Simulation summary

According to r2SCAN+rVV10, a full inhibitor layer of pyridine (bound by pyridine → pyridine*) on w-CoO(0001) with a bridging OH density of 5.7 × 10¹⁴ cm⁻² (Co native oxide model) (2.8 molecules per nm² in a 1.40 nm² surface cell) (remark: this layer may not form) has a mean N–Co bond distance between adsorbate and surface of 2.03 angstrom, a mean Bader (QTAIM) charge of a molecule's largest adsorbed fragment of 0.01 e and a dipole moment change per cell with respect to the uninhibited surface (positive end outward = positive) of 1.08 e Å.